First-principles data

| compound | space group | case | functional | remark | net spin moment [μ_B/atom] |
|---|---|---|---|---|---|
| spinel MgV2O4 | Fd-3m | - | mBEEF | not the ground state | 0.57 |
| Zn6MnO8 | Fm-3m | - | PBEsol | - | 0.20 |
| CrFe3Te4 | P-43m | - | LDA | - | 0.88 |
| NbCoNiAl | F-43m | -0.5% biaxial strain in the (001) plane | revTPSS | - | 0.30 |
| Ni4Pd3 | I4/mmm | - | BEEF-vdW | - | 0.50 |
| CoAu2Al2 | I4/mmm | on the lattice of CoCu2Al2 | v2-sregTM | - | 0.31 |
| MnNi5Cu6 | Immm | - | PBEsol | - | 0.40 |
| Ni9InSn2 | P4/mmm | - | LDA | - | 0.00 |